compound & symmetry & method & remark & result \\
\hline
orthorhombic Pd$_{8}$InGa$_{2}$ & Immm & r2SCAN & - & interband ε2 (0.5 eV) 73; interband ε2 (0.75 eV) 37; interband ε2 (1 eV) 28; interband ε2 (1.25 eV) 31; interband ε2 (1.5 eV) 26; interband ε2 (2 eV) 21 \\
monoclinic KYbP$_{2}$O$_{7}$·2H$_{2}$O & P2$_{1}$/c & r2SCAN & - & other spins edge below the valence band top 0.14 eV; other spins edge above the conduction band bottom 4.60 eV \\
orthorhombic Fe$_{2}$Rh$_{3}$Al & Cmmm & r2SCAN & metallic, and in good metals electrons carry most of the heat & bulk over shear modulus 2.15; longitudinal sound speed 6.10 km/s; transverse sound speed 3.27 km/s; mean sound speed 3.65 km/s; Debye temperature 459 K; minimum lattice thermal conductivity 1.3 W/(m K) \\
hexagonal CaRh$_{3}$Sn$_{2}$ & P6/mmm & r2SCAN & - & states at the Fermi level 0.41 per eV per atom \\
Cs2S3 & Cmc21 & r²SCAN+SOC & - & valence spin splitting 10 meV; conduction spin splitting 0.00 meV \\
La2Ni5Zn5 & Pmmm & r2SCAN & - & interband ε2 (0.5 eV) 89; interband ε2 (0.75 eV) 47; interband ε2 (1 eV) 32; interband ε2 (1.25 eV) 25; interband ε2 (1.5 eV) 20; interband ε2 (2 eV) 17 \\
monoclinic Sr$_{2}$HfMoO$_{6}$ & P2$_{1}$/c & HSE06 & - & theoretical band gap 1.48 eV \\
trigonal Ba$_{2}$Pd$_{4}$InGe & P$\bar{3}$m1 & r2SCAN & - & mean Bader basin volume (Ba) 28.9 Å³; mean Bader basin volume (Pd) 23.6 Å³; mean Bader basin volume (In) 23.0 Å³; mean Bader basin volume (Ge) 23.4 Å³ \\
tetragonal ordered ScSe$_{0.8}$S$_{0.2}$ & I4/m & r2SCAN & - & bulk modulus 86 GPa \\
SrLaAu & Cmcm & r2SCAN & - & states at the Fermi level 0.93 per eV per atom \\
orthorhombic Ca$_{2}$CuAlO$_{5}$ & Ima2 & r2SCAN & - & elastic constant (C44) 75.4 GPa; elastic constant (C55) 72.6 GPa; elastic constant (C66) 79.9 GPa \\
triclinic MgGa$_{2}$TeSe$_{3}$ & P1 & r²SCAN+rVV10 & - & energy above hull 23 meV/atom; cohesive energy 3.47 eV/atom; density 4.67 g/cm³; formation energy with spin-orbit coupling -0.823 eV/atom \\